DFT results

* SbAs in Imm2, No. 44: LDA (remark: doubtful: it includes the strain energy of another functional's geometry) mixing enthalpy (reference states: Sb and As, both in space group Imma) -14.02 meV per atom
* Sb7As in Fmm2, No. 42: revTPSS (remark: doubtful: it includes the strain energy of another functional's geometry) mixing enthalpy (reference states: Sb and As, both in space group Imma) 7.505 meV per atom
* SbAs3 in Fdd2, No. 43: r2SCAN+D3(BJ) (remark: doubtful: the cell and its end members may not have kept one structure) mixing enthalpy (reference states: Sb and As, both in space group Imma) 7.416 meV per atom